Simulation summary

rhombohedral NbW3S4Te4 (#160) by PBE+D3(BJ) (remark: doubtful: the cell and its end members may not have kept one structure) -> excess enthalpy over a mechanical mixture of R3m WSTe and R3m NbSTe -5.177 meV/atom